Calculated properties

When ordered In0.5Ga0.5ClBr (C2/m) is calculated with rev-vdW-DF2, the d_min(In–first shell) is 3.207 Å and the maximum first-shell bond length around indium is 3.712 Å.
We ran DFT-PBEsol on ordered In0.5Ga0.5P0.5As0.5 (Pm) and found that its d_min(In–first shell) is 2.525 Å and its maximum first-shell bond length around indium is 2.608 Å.
We ran DFT (LDA) on ordered Y3In0.5Ga0.5N4 (C2/m) and found that its d_min(In–first shell) is 2.323 Å and its maximum first-shell bond length around indium is 2.333 Å.
We ran DFT (LDA) on Al2Ga3InN6 (Cm) and found that its d_min(In–first shell) is 2.081 Å and its maximum first-shell bond length around indium is 2.112 Å.
We ran DFT (LDA) on InBAl2As4 (Pm) and found that its d_min(In–first shell) is 2.553 Å and its maximum first-shell bond length around indium is 2.567 Å.
We ran DFT-PBE on InSr2SbN4 (C2/m) and found that its d_min(In–first shell) is 2.384 Å and its maximum first-shell bond length around indium is 2.398 Å.
When In5AlAs6 (Cm) is calculated with DFT-PBEsol, the d_min(In–first shell) is 2.609 Å and the maximum first-shell bond length around indium is 2.648 Å.
When ordered Sc0.625Al0.125In0.25N (P2) is calculated with DFT-PBEsol, the d_min(In–first shell) is 2.268 Å and the maximum first-shell bond length around indium is 2.415 Å.
When InGaSb2 (Cm) is calculated with DFT-PBEsol, the d_min(In–first shell) is 2.792 Å and the maximum first-shell bond length around indium is 2.828 Å.
When thortveitite-type indium pyrosilicate is calculated with DFT (LDA), the d_min(In–first shell) is 2.097 Å and the maximum first-shell bond length around indium is 2.212 Å.